Within r2SCAN, Si8C2Sn5Ge in Amm2, orthorhombic is found to have an E_f of 0.39 eV/atom.